Relaxed structures from a DFT study of Ni at the Σ3 (111)[1-10] symmetric tilt grain boundary in fcc Al

They can include metastable forms and reference structures, such as a clean host or a free molecule. Learned potentials proposed many of the starting structures, and made any amorphous part.

A periodic cell (255 Al and 1 Ni atoms), relaxed in r2SCAN:
256
Lattice="15.9786 0 0 0 15.9786 0 0 0 15.9786" pbc="T T T"
Al 0.012 0 0.001
Al 3.993 0 0.001
Al 7.973 0 0.001
Al 10.036 1.943 0.003
Al 13.929 1.944 0.003
Al 1.995 1.997 0.001
Al 5.991 1.997 0.001
Al 3.994 3.994 -0.001
Al 7.999 3.983 0.003
Al 11.983 4.002 0.003
Al 15.967 3.983 0.003
Al 1.991 5.987 0.001
Al 5.997 5.987 0.001
Al 9.986 5.989 0.002
Al 13.98 5.989 0.002
Al -0.001 7.989 0.001
Al 3.994 7.99 0
Al 7.989 7.989 0.001
Al 11.983 7.989 0.001
Al 1.991 9.992 0
Al 5.997 9.992 0
Al 9.986 9.989 0
Al 13.98 9.989 0
Al 3.994 11.985 0.002
Al 7.999 11.995 -0.001
Al 11.983 11.976 -0.002
Al 15.967 11.996 -0.001
Al 1.995 13.982 0.001
Al 5.992 13.982 0.001
Al 10.037 14.037 -0.001
Al 13.929 14.036 -0.001
Ni 11.974 15.975 0
Al 10.037 0.002 1.943
Al 13.929 0.003 1.943
Al 11.983 1.943 1.944
Al 11.983 14.036 1.944
Al 1.995 0 1.997
Al 5.991 0 1.997
Al 3.994 1.997 1.997
Al 8.005 1.984 1.985
Al 15.962 1.985 1.985
Al 1.992 3.991 1.999
Al 5.996 3.991 1.999
Al 9.998 3.975 1.986
Al 13.969 3.975 1.986
Al 3.994 5.989 1.997
Al 7.993 5.987 1.999
Al 11.983 5.99 1.999
Al 15.973 5.987 1.999
Al 1.993 7.989 1.997
Al 5.995 7.989 1.996
Al 9.987 7.989 1.998
Al 13.979 7.989 1.998
Al 3.994 9.989 1.995
Al 7.993 9.992 1.998
Al 11.983 9.988 1.998
Al 15.974 9.992 1.998
Al 1.991 11.989 1.997
Al 5.997 11.989 1.997
Al 9.998 12.005 1.986
Al 13.968 12.004 1.986
Al 3.994 13.984 1.995
Al 8.008 13.994 1.985
Al 15.959 13.993 1.986
Al 7.999 0.002 3.984
Al 11.983 0.002 4.003
Al 15.967 0.002 3.984
Al 1.992 1.998 3.991
Al 5.996 1.998 3.991
Al 9.998 1.985 3.976
Al 13.969 1.985 3.976
Al 3.994 3.994 3.994
Al 7.996 3.988 3.989
Al 11.983 3.983 3.984
Al 15.97 3.989 3.989
Al 1.995 5.991 3.995
Al 5.993 5.991 3.995
Al 9.986 5.988 3.992
Al 13.981 5.988 3.992
Al 3.994 7.989 3.993
Al 7.992 7.989 3.994
Al 11.983 7.99 3.995
Al 15.975 7.989 3.994
Al 1.994 9.988 3.995
Al 5.994 9.988 3.995
Al 9.987 9.991 3.992
Al 13.98 9.991 3.992
Al 3.994 11.986 3.992
Al 7.997 11.991 3.988
Al 11.983 11.993 3.986
Al 15.969 11.99 3.989
Al 1.991 13.982 3.991
Al 5.997 13.982 3.99
Al 9.998 13.993 3.975
Al 13.968 13.993 3.975
Al 3.994 15.977 3.994
Al 1.991 0 5.988
Al 5.997 0 5.988
Al 9.986 0.001 5.99
Al 13.98 0.001 5.99
Al 3.994 1.997 5.99
Al 7.993 1.999 5.988
Al 11.983 1.998 5.991
Al 15.973 1.999 5.988
Al 1.995 3.995 5.992
Al 5.993 3.995 5.991
Al 9.985 3.992 5.989
Al 13.981 3.992 5.989
Al 3.994 5.991 5.991
Al 7.992 5.991 5.991
Al 11.983 5.987 5.987
Al 15.974 5.991 5.992
Al 1.995 7.99 5.992
Al 5.993 7.99 5.992
Al 9.988 7.989 5.989
Al 13.978 7.989 5.989
Al 3.994 9.987 5.992
Al 7.991 9.988 5.991
Al 11.983 9.992 5.987
Al 15.975 9.987 5.992
Al 1.994 11.984 5.992
Al 5.994 11.984 5.991
Al 9.987 11.987 5.988
Al 13.98 11.987 5.988
Al 3.994 13.984 5.99
Al 7.992 13.981 5.987
Al 11.983 13.982 5.991
Al 15.974 13.981 5.988
Al -0.001 0 7.99
Al 3.994 0 7.99
Al 7.988 0 7.99
Al 11.983 0 7.99
Al 1.994 1.996 7.99
Al 5.994 1.996 7.99
Al 9.987 1.997 7.989
Al 13.979 1.997 7.99
Al 3.994 3.993 7.989
Al 7.991 3.994 7.989
Al 11.983 3.995 7.99
Al 15.975 3.994 7.989
Al 1.995 5.992 7.99
Al 5.993 5.992 7.99
Al 9.988 5.989 7.99
Al 13.978 5.989 7.99
Al 3.994 7.99 7.99
Al 7.993 7.99 7.99
Al 11.983 7.99 7.99
Al 15.974 7.99 7.99
Al 1.995 9.988 7.99
Al 5.993 9.988 7.99
Al 9.988 9.99 7.99
Al 13.978 9.99 7.99
Al 3.994 11.987 7.991
Al 7.992 11.985 7.99
Al 11.983 11.984 7.989
Al 15.975 11.985 7.991
Al 1.993 13.982 7.99
Al 5.994 13.982 7.99
Al 9.987 13.981 7.99
Al 13.979 13.981 7.99
Al 1.991 -0.001 9.992
Al 5.997 0 9.992
Al 9.986 -0.001 9.989
Al 13.98 -0.001 9.989
Al 3.994 1.995 9.989
Al 7.992 1.998 9.992
Al 11.983 1.997 9.988
Al 15.974 1.998 9.992
Al 1.994 3.995 9.988
Al 5.993 3.995 9.988
Al 9.987 3.992 9.991
Al 13.979 3.992 9.991
Al 3.994 5.992 9.988
Al 7.991 5.991 9.988
Al 11.983 5.987 9.993
Al 15.975 5.992 9.988
Al 1.995 7.99 9.988
Al 5.993 7.99 9.988
Al 9.988 7.99 9.991
Al 13.978 7.99 9.991
Al 3.994 9.988 9.989
Al 7.992 9.988 9.989
Al 11.983 9.992 9.993
Al 15.974 9.988 9.989
Al 1.995 11.984 9.989
Al 5.993 11.984 9.989
Al 9.986 11.987 9.991
Al 13.981 11.987 9.991
Al 3.994 13.982 9.99
Al 7.993 13.98 9.992
Al 11.983 13.981 9.989
Al 15.973 13.98 9.992
Al 3.994 0.002 11.986
Al 1.991 1.997 11.989
Al 5.996 1.996 11.989
Al 9.998 1.985 12.005
Al 13.968 1.986 12.004
Al 3.994 3.992 11.987
Al 7.997 3.988 11.991
Al 11.983 3.986 11.993
Al 15.969 3.989 11.991
Al 1.994 5.991 11.985
Al 5.993 5.991 11.984
Al 9.987 5.988 11.988
Al 13.979 5.988 11.988
Al 3.994 7.991 11.987
Al 7.992 7.99 11.986
Al 11.983 7.989 11.984
Al 15.975 7.99 11.986
Al 1.995 9.988 11.985
Al 5.993 9.988 11.985
Al 9.986 9.991 11.988
Al 13.981 9.991 11.988
Al 3.994 11.986 11.986
Al 7.997 11.991 11.991
Al 11.983 11.996 11.996
Al 15.97 11.99 11.991
Al 1.991 13.981 11.989
Al 5.996 13.981 11.989
Al 9.998 13.994 12.005
Al 13.968 13.994 12.005
Al 7.999 15.977 11.996
Al 11.983 15.977 11.976
Al 15.967 15.977 11.996
Al 1.995 0 13.983
Al 5.992 0 13.982
Al 10.037 -0.001 14.037
Al 13.929 -0.001 14.037
Al 11.983 1.944 14.036
Al 3.994 1.995 13.984
Al 8.007 1.985 13.994
Al 15.959 1.986 13.993
Al 1.991 3.99 13.983
Al 5.996 3.99 13.983
Al 9.998 3.975 13.994
Al 13.969 3.975 13.993
Al 3.994 5.99 13.984
Al 7.992 5.987 13.982
Al 11.983 5.99 13.982
Al 15.974 5.987 13.982
Al 1.993 7.99 13.983
Al 5.995 7.99 13.983
Al 9.987 7.99 13.982
Al 13.979 7.99 13.982
Al 3.994 9.99 13.983
Al 7.993 9.992 13.981
Al 11.983 9.988 13.981
Al 15.973 9.992 13.981
Al 1.991 11.988 13.981
Al 5.997 11.989 13.981
Al 9.998 12.004 13.995
Al 13.969 12.004 13.995
Al 3.994 13.982 13.983
Al 8.005 13.995 13.996
Al 11.983 14.036 14.036
Al 15.961 13.995 13.995

A periodic cell (256 Al and 1 Ni atoms), relaxed in r2SCAN:
257
Lattice="15.9786 0 0 0 15.9786 0 0 0 15.9786" pbc="T T T"
Al 9.986 1.998 -0.001
Ni 1.997 2.004 1.984
Al 4.254 1.996 2.002
Al 7.996 1.997 1.998
Al 11.975 1.997 1.998
Al 15.718 1.996 2.002
Al 6.028 4.031 1.999
Al 9.986 3.996 1.997
Al 13.943 4.031 1.999
Al 1.996 4.257 1.998
Al 4.031 6.029 2
Al 8.001 6.006 1.998
Al 11.97 6.006 1.998
Al 15.94 6.029 2
Al 1.996 7.997 2
Al 6.006 8.004 1.998
Al 9.986 7.995 1.998
Al 13.965 8.004 1.998
Al 3.996 9.987 1.998
Al 7.993 9.987 1.998
Al 11.978 9.987 1.998
Al 15.975 9.987 1.998
Al 1.996 11.978 1.996
Al 6.006 11.97 1.998
Al 9.986 11.979 1.997
Al 13.966 11.97 1.998
Al 4.029 13.947 1.996
Al 15.942 13.947 1.996
Al 8.002 13.967 1.997
Al 11.97 13.967 1.997
Al 1.996 15.726 2.005
Al 6.029 15.942 1.997
Al 13.943 15.942 1.997
Al 9.986 15.977 1.999
Al 6.029 1.999 4.033
Al 9.986 1.996 3.997
Al 13.942 1.999 4.032
Al 4.012 4.016 4.016
Al 7.997 3.999 3.999
Al 11.974 3.999 3.999
Al 15.959 4.016 4.016
Al 1.996 6.03 4.034
Al 6.002 6.003 4.005
Al 9.986 5.998 4
Al 13.969 6.003 4.005
Al 3.999 8.001 4.001
Al 7.992 7.994 4
Al 11.979 7.994 4
Al 15.972 8.001 4.001
Al 1.996 9.986 4
Al 5.997 9.986 4.001
Al 9.986 9.987 3.998
Al 13.974 9.986 4.001
Al 3.997 11.975 4
Al 7.994 11.979 3.999
Al 11.977 11.979 3.999
Al 15.974 11.975 4
Al 1.996 13.944 4.033
Al 6.003 13.969 4.003
Al 9.986 13.976 4
Al 13.969 13.969 4.003
Al 4.021 15.954 4.02
Al 7.998 15.975 3.999
Al 11.974 15.975 3.998
Al 15.951 15.954 4.02
Al 1.996 1.992 4.242
Al 4.029 2 6.026
Al 8.002 1.998 6.007
Al 11.969 1.998 6.007
Al 15.943 2 6.026
Al 1.996 4.03 6.026
Al 6.002 4.004 6.004
Al 9.986 3.999 5.998
Al 13.969 4.005 6.004
Al 4.002 6.005 6.006
Al 7.991 5.995 5.996
Al 11.981 5.995 5.996
Al 15.969 6.005 6.006
Al 1.996 8.004 6.008
Al 5.993 7.993 5.997
Al 9.986 7.991 5.998
Al 13.979 7.993 5.997
Al 3.998 9.986 5.999
Al 7.992 9.986 5.999
Al 11.979 9.986 5.999
Al 15.974 9.986 5.999
Al 1.996 11.969 6.011
Al 5.993 11.981 5.996
Al 9.986 11.979 5.999
Al 13.978 11.981 5.996
Al 4.002 13.967 6.007
Al 7.99 13.979 5.995
Al 11.981 13.979 5.995
Al 15.97 13.967 6.007
Al 1.996 15.942 6.028
Al 6.003 15.971 6.005
Al 9.986 15.974 5.998
Al 13.969 15.971 6.005
Al 1.996 1.999 7.996
Al 6.005 1.998 8.003
Al 9.986 1.998 7.995
Al 13.966 1.998 8.003
Al 3.999 4.001 7.999
Al 7.992 4 7.994
Al 11.979 4 7.994
Al 15.972 4.001 7.999
Al 1.996 6.006 8.003
Al 5.993 5.997 7.993
Al 9.986 5.997 7.992
Al 13.979 5.997 7.993
Al 3.997 7.994 7.995
Al 7.989 7.99 7.99
Al 11.982 7.99 7.99
Al 15.974 7.994 7.995
Al 1.996 9.986 7.995
Al 5.994 9.986 7.993
Al 9.986 9.986 7.996
Al 13.978 9.986 7.993
Al 3.997 11.979 7.995
Al 7.99 11.981 7.993
Al 11.982 11.981 7.993
Al 15.975 11.979 7.995
Al 1.996 13.963 8.005
Al 5.993 13.978 7.993
Al 9.986 13.975 7.995
Al 13.978 13.978 7.993
Al 3.997 15.974 7.998
Al 7.994 15.975 7.995
Al 11.977 15.975 7.995
Al 15.975 15.974 7.998
Al 3.996 1.997 9.986
Al 7.993 1.997 9.987
Al 11.978 1.997 9.987
Al 15.975 1.997 9.986
Al 1.996 4 9.985
Al 5.997 4.001 9.986
Al 9.986 3.997 9.987
Al 13.974 4.001 9.986
Al 3.997 5.999 9.986
Al 7.992 5.998 9.986
Al 11.98 5.998 9.986
Al 15.974 5.999 9.986
Al 1.996 7.994 9.986
Al 5.994 7.992 9.986
Al 9.986 7.995 9.987
Al 13.978 7.992 9.986
Al 3.995 9.987 9.987
Al 7.99 9.987 9.987
Al 11.981 9.987 9.987
Al 15.976 9.987 9.987
Al 1.996 11.979 9.987
Al 5.994 11.981 9.989
Al 9.986 11.978 9.988
Al 13.978 11.981 9.988
Al 3.998 13.975 9.987
Al 7.992 13.975 9.988
Al 11.979 13.975 9.988
Al 15.974 13.975 9.987
Al 1.996 15.974 9.988
Al 5.997 15.973 9.988
Al 9.986 15.976 9.987
Al 13.974 15.973 9.988
Al 1.996 1.996 11.977
Al 6.006 1.997 11.97
Al 9.986 1.997 11.979
Al 13.965 1.997 11.97
Al 3.997 4 11.975
Al 7.994 3.999 11.979
Al 11.978 3.999 11.979
Al 15.974 4 11.975
Al 1.996 6.011 11.969
Al 5.993 5.996 11.981
Al 9.986 5.998 11.98
Al 13.978 5.996 11.981
Al 3.997 7.994 11.98
Al 7.99 7.992 11.982
Al 11.982 7.992 11.982
Al 15.975 7.994 11.98
Al 1.996 9.987 11.98
Al 5.994 9.988 11.982
Al 9.986 9.987 11.979
Al 13.978 9.988 11.982
Al 3.997 11.979 11.98
Al 7.989 11.984 11.984
Al 11.982 11.984 11.984
Al 15.974 11.979 11.98
Al 1.996 13.966 11.969
Al 5.993 13.976 11.981
Al 9.986 13.976 11.983
Al 13.979 13.976 11.981
Al 3.999 15.972 11.973
Al 7.992 15.974 11.98
Al 11.979 15.974 11.98
Al 15.972 15.972 11.973
Al 4.032 1.995 13.944
Al 15.939 1.995 13.944
Al 1.996 4.034 13.942
Al 1.996 15.939 13.943
Al 8.001 1.997 13.968
Al 11.97 1.997 13.968
Al 6.002 4.003 13.97
Al 9.986 3.999 13.976
Al 13.97 4.003 13.97
Al 4.002 6.005 13.969
Al 7.99 5.994 13.98
Al 11.981 5.994 13.98
Al 15.969 6.005 13.969
Al 1.996 8.004 13.963
Al 5.993 7.992 13.978
Al 9.986 7.994 13.976
Al 13.978 7.993 13.978
Al 3.997 9.987 13.975
Al 7.992 9.988 13.976
Al 11.98 9.988 13.976
Al 15.974 9.987 13.975
Al 1.996 11.97 13.967
Al 5.993 11.981 13.977
Al 9.986 11.982 13.977
Al 13.979 11.981 13.977
Al 4.002 13.968 13.969
Al 7.99 13.978 13.979
Al 11.981 13.978 13.979
Al 15.969 13.968 13.969
Al 6.002 15.969 13.971
Al 9.986 15.974 13.976
Al 13.969 15.969 13.971
Al 1.996 1.999 15.711
Al 6.028 1.996 15.943
Al 13.944 1.996 15.943
Al 1.996 6.03 15.941
Al 1.996 13.947 15.943
Al 4.015 4.014 15.96
Al 7.997 3.998 15.976
Al 11.974 3.998 15.976
Al 15.956 4.014 15.96
Al 6.001 6.004 15.971
Al 9.986 5.997 15.975
Al 13.97 6.004 15.971
Al 3.997 7.999 15.974
Al 7.994 7.994 15.975
Al 11.978 7.995 15.975
Al 15.975 7.999 15.974
Al 1.996 9.988 15.974
Al 5.997 9.988 15.973
Al 9.986 9.987 15.977
Al 13.974 9.988 15.973
Al 3.999 11.974 15.973
Al 7.992 11.98 15.974
Al 11.979 11.98 15.974
Al 15.972 11.974 15.973
Al 6.002 13.971 15.969
Al 9.986 13.976 15.975
Al 13.969 13.971 15.969
Al 4.01 15.96 15.96
Al 7.997 15.975 15.975
Al 11.974 15.975 15.975
Al 15.961 15.96 15.96

A periodic cell (143 Al and 1 Ni atoms), relaxed in r2SCAN with the first 12 atoms held:
144
Lattice="8.4739 4.8924 0 -8.4739 4.8924 0 0 0 27.7267" pbc="T T T"
Al -2.119 1.224 0
Al 0.706 1.223 0
Al -6.356 3.67 0
Al -3.531 3.669 0
Al -0.706 3.669 0
Al 2.118 3.669 0
Al 4.943 3.669 0
Al -4.943 6.116 0
Al -2.118 6.116 0
Al 0.706 6.116 0
Al 3.531 6.116 0
Al -0.706 8.562 0
Al -0.704 0.408 2.33
Al -4.941 2.856 2.33
Al -2.117 2.855 2.329
Al 0.709 2.855 2.33
Al 3.533 2.855 2.331
Al -6.352 5.302 2.331
Al -3.529 5.302 2.331
Al -0.705 5.301 2.33
Al 2.12 5.301 2.329
Al 4.944 5.3 2.33
Al -2.118 7.747 2.331
Al 0.708 7.748 2.33
Al -3.525 2.044 4.637
Al -0.698 2.044 4.637
Al 2.128 2.044 4.635
Al -7.76 4.49 4.636
Al -4.934 4.491 4.635
Al -2.111 4.49 4.638
Al 0.714 4.488 4.637
Al 3.539 4.488 4.638
Al 6.363 4.488 4.637
Al -3.523 6.936 4.637
Al -0.7 6.936 4.637
Al 2.127 6.936 4.637
Al -2.111 1.227 6.948
Al 0.714 6.12 6.948
Al 0.716 1.226 6.953
Al -6.348 3.677 6.953
Al -3.523 3.677 6.954
Al -0.697 3.673 6.955
Al 2.129 3.672 6.954
Al 4.949 3.671 6.954
Al -4.935 6.12 6.959
Al -2.114 6.12 6.954
Al 3.538 6.122 6.955
Al -0.7 8.565 6.954
Al -0.701 0.413 9.262
Al -4.936 2.865 9.268
Al -2.11 2.857 9.262
Al 0.719 2.855 9.268
Al 3.539 2.851 9.285
Al -6.343 5.308 9.285
Al -3.529 5.309 9.285
Al -0.697 5.307 9.262
Al 2.125 5.306 9.262
Al 4.954 5.305 9.262
Al -2.116 7.748 9.269
Al 0.713 7.749 9.262
Al -0.671 2.034 11.57
Al 2.166 2.023 11.622
Al -3.52 2.069 11.57
Al -4.933 4.534 11.623
Al -2.088 4.481 11.553
Al 0.738 4.48 11.571
Al 3.542 4.513 11.553
Al 6.348 4.479 11.57
Al -3.555 6.918 11.623
Al -0.715 6.928 11.57
Al 2.132 6.964 11.57
Al 0.701 9.374 11.552
Al -2.104 1.233 13.87
Al 0.789 1.219 13.869
Al 2.18 3.623 13.868
Al 4.914 3.625 13.869
Al -6.317 3.743 13.869
Al -3.54 3.745 13.869
Al -0.686 3.675 13.869
Ni -4.936 6.121 13.857
Al -2.172 6.112 13.869
Al 0.722 6.123 13.87
Al 3.545 6.129 13.87
Al -0.697 8.567 13.869
Al 2.168 2.025 16.114
Al -4.93 4.535 16.114
Al -3.554 6.918 16.114
Al -0.672 2.035 16.165
Al -3.519 2.068 16.165
Al -2.089 4.482 16.182
Al 0.738 4.48 16.165
Al 3.543 4.511 16.182
Al 6.351 4.48 16.166
Al -0.713 6.929 16.166
Al 2.132 6.963 16.165
Al 0.703 9.375 16.182
Al -0.697 0.415 18.473
Al -4.932 2.868 18.467
Al -2.107 2.859 18.472
Al 0.724 2.857 18.467
Al 3.545 2.854 18.451
Al -6.339 5.31 18.452
Al -3.524 5.312 18.45
Al -0.694 5.308 18.473
Al 2.129 5.308 18.472
Al 4.956 5.307 18.473
Al -2.113 7.749 18.466
Al 0.717 7.751 18.473
Al -2.11 1.228 20.784
Al 0.717 1.226 20.78
Al -6.347 3.677 20.78
Al -3.523 3.677 20.779
Al -0.697 3.674 20.778
Al 2.129 3.672 20.779
Al 4.95 3.672 20.779
Al -4.936 6.12 20.775
Al -2.112 6.12 20.779
Al 0.714 6.12 20.784
Al 3.539 6.121 20.778
Al -0.7 8.565 20.779
Al -3.527 2.042 23.093
Al -0.7 2.042 23.094
Al 2.125 2.042 23.095
Al -7.762 4.488 23.093
Al -4.937 4.489 23.095
Al -2.114 4.488 23.092
Al 0.712 4.486 23.093
Al 3.536 4.487 23.092
Al 6.361 4.486 23.093
Al -3.525 6.934 23.095
Al -0.702 6.935 23.093
Al 2.125 6.934 23.094
Al -0.704 0.408 25.4
Al -4.942 2.856 25.4
Al -2.117 2.855 25.4
Al 0.709 2.854 25.4
Al 3.532 2.854 25.399
Al -6.353 5.301 25.399
Al -3.53 5.301 25.399
Al -0.705 5.302 25.4
Al 2.12 5.301 25.4
Al 4.945 5.3 25.4
Al -2.118 7.747 25.399
Al 0.708 7.748 25.4

A periodic cell (143 Al and 1 Ni atoms), relaxed in r2SCAN with the first 12 atoms held:
144
Lattice="8.4739 4.8924 0 -8.4739 4.8924 0 0 0 27.7267" pbc="T T T"
Al -2.119 1.224 0
Al 0.706 1.223 0
Al -6.356 3.67 0
Al -3.531 3.669 0
Al -0.706 3.669 0
Al 2.118 3.669 0
Al 4.943 3.669 0
Al -4.943 6.116 0
Al -2.118 6.116 0
Al 0.706 6.116 0
Al 3.531 6.116 0
Al -0.706 8.562 0
Al -0.703 0.408 2.329
Al -4.94 2.857 2.329
Al -2.116 2.857 2.328
Al 0.71 2.856 2.329
Al 3.536 2.856 2.327
Al -6.353 5.302 2.328
Al -3.526 5.304 2.327
Al -0.702 5.302 2.328
Al 2.122 5.301 2.328
Al 4.947 5.302 2.328
Al -2.115 7.749 2.329
Al 0.708 7.749 2.329
Al -3.522 2.045 4.635
Al -0.697 2.044 4.63
Al 2.13 2.042 4.634
Al -7.76 4.489 4.634
Al -4.934 4.492 4.634
Al -2.111 4.493 4.633
Al 0.716 4.489 4.635
Al 3.542 4.488 4.633
Al 6.364 4.488 4.635
Al -3.521 6.937 4.643
Al -0.699 6.937 4.635
Al 2.127 6.936 4.63
Al -2.109 1.229 6.944
Al 0.712 1.227 6.943
Al -6.349 3.673 6.943
Al -0.696 3.671 6.945
Al 0.716 6.121 6.944
Al 3.538 6.124 6.945
Al -3.523 3.681 6.95
Al 2.132 3.67 6.95
Al 4.951 3.669 6.966
Al -4.932 6.122 6.965
Al -2.115 6.123 6.966
Al -0.704 8.563 6.95
Al -6.367 5.293 9.245
Al -0.68 5.293 9.245
Al 4.95 5.327 9.245
Al 0.735 2.847 9.259
Al 3.573 2.836 9.3
Al -4.935 2.882 9.259
Al -2.112 2.881 9.259
Al -3.525 5.346 9.3
Al 2.145 5.292 9.258
Al 7.756 5.293 9.258
Al -2.145 7.731 9.301
Al 0.694 7.74 9.258
Ni -3.517 6.939 11.444
Al -3.519 2.048 11.542
Al -0.694 2.047 11.542
Al 2.205 2.044 11.541
Al 3.583 4.427 11.54
Al 6.328 4.429 11.541
Al -7.758 4.49 11.541
Al 0.72 4.49 11.541
Al -4.895 4.557 11.541
Al -2.143 4.559 11.54
Al -0.768 6.936 11.541
Al 2.132 6.937 11.542
Al 0.735 1.24 13.846
Al 4.959 3.636 13.801
Al -6.327 3.686 13.846
Al -0.707 3.686 13.844
Al -4.894 6.144 13.801
Al -2.139 6.146 13.802
Al 0.705 6.134 13.845
Al 3.545 6.107 13.844
Al 6.371 6.106 13.845
Al -3.516 3.665 13.858
Al 2.122 3.684 13.858
Al -0.681 8.576 13.86
Al -3.516 6.94 16.15
Al -3.517 2.042 16.169
Al -0.693 2.046 16.165
Al 2.137 2.044 16.168
Al -7.75 4.495 16.17
Al -4.929 4.499 16.169
Al -2.105 4.5 16.168
Al 0.715 4.495 16.169
Al 3.55 4.489 16.168
Al 6.366 4.488 16.168
Al -0.698 6.938 16.168
Al 2.131 6.939 16.165
Al -0.696 0.412 18.47
Al -4.931 2.862 18.47
Al -2.108 2.863 18.47
Al 0.719 2.86 18.47
Al 3.544 2.859 18.475
Al -6.344 5.307 18.477
Al -3.52 5.309 18.475
Al -0.695 5.308 18.474
Al 2.132 5.305 18.47
Al 4.955 5.306 18.474
Al -2.109 7.752 18.475
Al 0.715 7.753 18.47
Al -2.109 1.228 20.783
Al 0.715 1.228 20.784
Al -6.347 3.675 20.784
Al -3.522 3.675 20.784
Al -0.698 3.675 20.785
Al 2.128 3.674 20.784
Al 4.951 3.674 20.787
Al -4.935 6.12 20.786
Al -2.11 6.12 20.787
Al 0.715 6.122 20.783
Al 3.54 6.12 20.785
Al -0.698 8.566 20.784
Al -3.526 2.042 23.097
Al -0.701 2.041 23.098
Al 2.122 2.042 23.094
Al -7.763 4.487 23.096
Al -4.939 4.487 23.095
Al -2.114 4.487 23.094
Al 0.711 4.487 23.097
Al 3.535 4.488 23.094
Al 6.361 4.488 23.094
Al -3.526 6.934 23.095
Al -0.701 6.934 23.094
Al 2.124 6.934 23.099
Al -0.704 0.408 25.401
Al -4.942 2.855 25.401
Al -2.117 2.854 25.401
Al 0.708 2.855 25.401
Al 3.532 2.854 25.401
Al -6.353 5.302 25.401
Al -3.53 5.301 25.401
Al -0.704 5.301 25.401
Al 2.12 5.302 25.401
Al 4.945 5.301 25.401
Al -2.117 7.747 25.4
Al 0.708 7.748 25.401

A periodic cell (144 Al and 1 Ni atoms), relaxed in r2SCAN with the first 12 atoms held:
145
Lattice="8.4739 4.8924 0 -8.4739 4.8924 0 0 0 27.7267" pbc="T T T"
Al -2.119 1.224 0
Al 0.706 1.223 0
Al -6.356 3.67 0
Al -3.531 3.669 0
Al -0.706 3.669 0
Al 2.118 3.669 0
Al 4.943 3.669 0
Al -4.943 6.116 0
Al -2.118 6.116 0
Al 0.706 6.116 0
Al 3.531 6.116 0
Al -0.706 8.562 0
Al -2.112 2.837 2.309
Al 0.712 2.837 2.312
Al 3.538 2.837 2.308
Al -6.348 5.284 2.31
Al -3.523 5.284 2.309
Al -0.699 5.282 2.311
Al 2.126 5.278 2.305
Al 4.951 5.284 2.311
Al 7.775 5.285 2.306
Al -2.111 7.731 2.311
Al 0.714 7.727 2.308
Al 3.539 7.728 2.31
Al -0.695 2.016 4.602
Al 2.135 2.015 4.599
Al -4.925 4.459 4.593
Al -2.105 4.462 4.6
Al 0.72 4.46 4.601
Al 3.552 4.462 4.595
Al 6.378 4.467 4.597
Al -3.513 6.911 4.593
Al -0.69 6.908 4.602
Al 2.136 6.893 4.588
Al 4.961 6.908 4.604
Al 0.721 9.35 4.593
Al 0.711 1.184 6.879
Al -3.511 3.63 6.907
Al -0.697 3.632 6.899
Al 2.138 3.64 6.883
Al 4.983 3.651 6.879
Al -4.916 6.077 6.878
Al -2.107 6.087 6.895
Al 0.725 6.074 6.905
Al 3.559 6.071 6.906
Al 6.372 6.08 6.926
Al -0.683 8.527 6.906
Al 2.139 8.483 6.854
Al 3.612 2.861 9.121
Al -6.353 5.147 9.062
Al -2.087 2.823 9.229
Al 0.738 2.823 9.159
Al -3.524 5.262 9.216
Al -0.719 5.27 9.184
Al 2.152 5.267 9.218
Al 7.797 5.265 9.225
Al -2.086 7.724 9.215
Al 0.719 7.682 9.219
Al 3.563 7.683 9.219
Al 4.964 5.264 9.257
Al 2.39 1.726 11.122
Al 0.617 4.639 11.433
Al -0.689 1.999 11.517
Al -4.872 4.346 11.548
Al -2.138 4.464 11.535
Al -3.448 6.906 11.528
Al 2.152 6.891 11.55
Al 0.732 9.312 11.53
Al 6.351 4.481 11.551
Al 4.973 6.853 11.55
Al -0.709 6.958 11.552
Al 3.372 4.306 11.653
Ni 1.234 2.811 12.651
Al -5.115 6.3 13.759
Al -2.156 1.271 13.925
Al -6.333 3.727 13.898
Al -0.646 3.711 13.909
Al 4.979 3.727 13.909
Al -3.501 3.753 13.897
Al -2.127 6.139 13.888
Al 0.694 6.234 13.923
Al 3.575 6.241 13.898
Al -0.732 8.58 13.886
Al 0.585 1.118 14.046
Al 2.243 3.992 14.246
Al -3.525 2.129 16.249
Al 6.366 4.55 16.248
Al -4.948 4.586 16.194
Al -2.124 4.564 16.224
Al -3.553 7 16.195
Al -0.719 7.007 16.242
Al 2.133 7.011 16.243
Al -0.724 2.111 16.265
Al 2.113 2.112 16.294
Al -7.759 4.525 16.288
Al 0.674 4.592 16.321
Al 3.608 4.591 16.363
Al -0.696 0.467 18.549
Al -4.938 2.924 18.534
Al -2.114 2.925 18.545
Al -6.344 5.356 18.546
Al -3.531 5.362 18.523
Al -2.123 7.802 18.536
Al 0.707 2.913 18.561
Al 3.545 2.908 18.554
Al -0.718 5.366 18.559
Al 2.127 5.368 18.564
Al 4.974 5.378 18.581
Al 0.708 7.796 18.553
Al 0.713 1.267 20.84
Al -6.351 3.713 20.842
Al -3.528 3.719 20.837
Al -0.704 3.718 20.844
Al 2.126 3.715 20.84
Al 4.95 3.716 20.846
Al -4.937 6.16 20.843
Al -2.121 6.163 20.842
Al 0.707 6.16 20.848
Al 3.536 6.166 20.848
Al -0.704 8.606 20.84
Al -2.107 1.276 20.851
Al -3.529 2.072 23.136
Al -0.701 2.071 23.14
Al 2.121 2.07 23.135
Al -7.766 4.516 23.134
Al -4.942 4.516 23.135
Al -2.119 4.517 23.134
Al 0.709 4.514 23.136
Al 3.533 4.516 23.136
Al 6.357 4.517 23.136
Al -3.531 6.962 23.138
Al -0.706 6.962 23.134
Al 2.119 6.962 23.137
Al -0.708 0.426 25.422
Al -4.944 2.873 25.421
Al -2.119 2.873 25.422
Al 0.706 2.873 25.423
Al 3.529 2.873 25.424
Al -6.357 5.319 25.42
Al -3.533 5.318 25.42
Al -0.708 5.318 25.42
Al 2.118 5.318 25.423
Al 4.941 5.319 25.42
Al -2.119 7.765 25.421
Al 0.704 7.765 25.42
